We ran AM05 on SnNiCu (P42/mmc) (remark: doubtful: it includes the strain energy of another functional's geometry) and found that its ΔEf is -0.12 eV per atom.

We ran DFT (PBEsol) on Ni2MoVZr2Hf2 (I4mm) and found that its ΔEf is -0.19 eV per atom.

When Zn3HgCdS5 (Imm2) is calculated with DFT (PBEsol), the ΔEf is -0.65 eV per atom.

We ran r2SCAN+SOC on Ti2Se (P63/mmc) (remark: doubtful: it includes the strain energy of another functional's geometry) and found that its ΔEf is -0.81 eV per atom.

We ran DFT-LDA on PbScAgO4 (I-4) (remark: doubtful: it includes the strain energy of another functional's geometry) and found that its ΔEf is -1.53 eV per atom.

We ran DFT (r2SCAN) on NbAg2LiSe3S (Cm) and found that its ΔEf is -0.76 eV per atom.

We ran AM05 on PbAgKF6 (P312) and found that its ΔEf is -1.94 eV per atom.

When ordered ReAs1.5P2.5 (P1) is calculated with GAM, the ΔEf is 0.10 eV per atom.

When Sc3Sb2Se (Immm) is calculated with DFT (r2SCAN), the ΔEf is -1.37 eV per atom.

When rhombohedral β-CuCNS is calculated with DFT-LDA, the ΔEf is 0.10 eV per atom.

We ran DFT (PBEsol) on SnIrRuMg (F-43m) and found that its ΔEf is -0.27 eV per atom.

When SnCdCs2Br6 (Fm-3m) is calculated with PBEsol+D3, the ΔEf is -1.53 eV per atom.

When HgZnBe2S4 (P-42m) is calculated with hybrid DFT (HSE06), the ΔEf is -0.82 eV per atom.

When Cs2CN2 (C2/m) is calculated with rVV10 (remark: doubtful: it includes the strain energy of another functional's geometry), the ΔEf is -0.61 eV per atom.

When ZnLaPtAu (R3m) is calculated with hybrid DFT (HSE06) (remark: doubtful: it includes the strain energy of another functional's geometry), the ΔEf is -0.86 eV per atom.

We ran DFT-LDA on VZr5C2N4 (P-6m2) (remark: doubtful: it includes the strain energy of another functional's geometry) and found that its ΔEf is -1.46 eV per atom.

We ran DFT (r2SCAN) on SiS2F5 (C2/m) (remark: doubtful: it includes the strain energy of another functional's geometry) and found that its ΔEf is -2.21 eV per atom.

When Ru2LaGeAs (I4mm) is calculated with DFT (r2SCAN), the ΔEf is -0.83 eV per atom.

We ran revTPSS on Mn2V (I4/mmm) and found that its ΔEf is -0.11 eV per atom.

When IrPd3In4 (P4/mmm) is calculated with r2SCAN+SOC, the ΔEf is -0.45 eV per atom.

When Ir4As4TeSe3 (R3) is calculated with hybrid DFT (HSE06), the ΔEf is -0.68 eV per atom.

When MoRu2Ag (P4/mmm) is calculated with DFT (r2SCAN), the ΔEf is 0.34 eV per atom.

When In7P5Sb2 (R3m) is calculated with PBEsol+D3(BJ) (remark: doubtful: it includes the strain energy of another functional's geometry), the ΔEf is -0.05 eV per atom.

When Cu2TlKBr2Cl2 (C2) is calculated with hybrid DFT (HSE06), the ΔEf is -1.05 eV per atom.